DFT results

| formula | space group | system | lab value | theory | result |
|---|---|---|---|---|---|
| Be3B2N4 | P63/mmc | - | - | r2SCAN | mass density 3.02 g/cm3; signed distance to the hull of all other phases (positive above) 228 meV per atom; cohesive energy (E<sub>coh</sub>) 5.83 eV atom⁻¹ |
| ClOF3 | Cm | - | - | HSE06 | theoretical smallest direct gap 5.44 eV |
| KRh<sub>2</sub>P<sub>2</sub> | I4/mmm | - | - | r2SCAN | mass density 5.09 g/cm3; signed distance to the hull of all other phases (positive above) -99 meV per atom; cohesive energy (E<sub>coh</sub>) 4.55 eV atom⁻¹; density of states at the Fermi energy 0.27 per eV per atom |
| Mg2MnWO6 | R3, rhombohedral | - | - | r²SCAN+U | volume per atom 10.8 Å^3/atom |
| HoAu | Cmcm | - | - | r2SCAN | enthalpy of formation -0.99 eV atom⁻¹ |
| Rb3LaSb2 | Ibam | - | - | r²SCAN+rVV10 | mass density 3.67 g/cm3; signed distance to the hull of all other phases (positive above) 73 meV per atom; cohesive energy (E<sub>coh</sub>) 2.83 eV atom⁻¹ |
| barium iodide | Fm-3m | - | BaI2 (Pnma): cohesive energy = 236.3 kcal/mol; BaI2 (orthorhombic, Pnma): density = 5.15 g/cm³ (298 K) | r²SCAN+rVV10 | mass density 4.63 g/cm3; cohesive energy (E<sub>coh</sub>) 3.77 eV atom⁻¹ |
| Na<sub>2</sub>NiSe<sub>2</sub> | Cmc2<sub>1</sub> | - | - | r2SCAN | volume per atom 21.2 Å^3/atom |
| (NH<sub>4</sub>)<sub>2</sub>WCl<sub>6</sub> | Fm-3m | - | - | r²SCAN+rVV10 | volume per atom 13.8 Å^3/atom |
| BaPd | Cmcm | - | - | r²SCAN+rVV10 | volume per atom 29.8 Å^3/atom |
| TiMnNi2Sb2 | I-42d, tetragonal | - | - | PBE | magnetic moment per atom 0.00 Bohr magnetons per atom |
| MoAl<sub>3</sub> | C2/m | compare: mixture | - | BEEF-vdW | BEEF-vdW formation energy -0.327 eV atom⁻¹; BEEF-vdW ensemble standard deviation of the formation energy 0.039 eV atom⁻¹; uncertainty in the energy above the competing-phase mixture 2 meV per atom; ensemble fraction with E < E(competing-phase mixture) 100 % |